We ran r2SCAN+D3(BJ) on Ti2Nb2SeS (space group Imma) (+1.12% shear strain between [010] and [001]) and found that its DOS within ~0.4 eV of EF is 0.590 states/eV per atom, its strain energy per atom is 0.251 meV per atom and its shear stress component is 0.413 GPa.